Calculated properties

1. a-In-Ga-O (cation ratio In:Ga = 1:2), Ga atom (bonded to 5 O at 1.86 to 2.07 Å), defect-free, quenched sample 4: r2SCAN with semicore states (remark: such values missed their lab check; a learned potential made the glass; the sign means little, as η is near 1) ⁷¹Ga quadrupolar coupling constant C_Q -28.6 MHz